First-principles data

## LaIrAl6 (P4/mmm, No. 123)
DFT (PBEsol) results
density of states within about 0.4 eV of the Fermi level: 0.331 states/eV per atom

## VHf2NbO8 (Cmm2, No. 35)
r2SCAN meta-GGA results
density of states within about 0.4 eV of the Fermi level: 0.096 states/eV per atom
spin polarisation near the Fermi level: 97.30 %
largest spin moment on one atom: 1.777 μB

## Zr2TaS5Te (Cm)
HSE06+D3(BJ) results
density of states within about 0.4 eV of the Fermi level: 0.295 states/eV per atom

## PtNi2Al3 (Pmmm)
r2SCAN meta-GGA results
density of states within about 0.4 eV of the Fermi level: 0.400 states/eV per atom

## HoCd2 (P6/mmm)
DFT (PBEsol) results
remark: doubtful
formation energy: -0.36 eV per atom

## TaVMo, (100) film, about 8 Å thick (on the ordered crystal's own axes), with Ti for the outermost V
DFT (PBEsol) results
work function: 3.86 eV

## ordered HfS1.25Se0.5Te0.25 (Cm, No. 8)
vdW-DF-C09 results
remark: doubtful: the average over energy may be far from the value at the Fermi level itself, and can even change the other way
density of states within about 0.4 eV of the Fermi level: 0.179 states/eV per atom

## CuInGa3 (P2_1/m, No. 11)
PET-OMat-S (machine-learned potential) results
lowest optical phonon at the zone centre (negative if imaginary): 38.75 cm⁻¹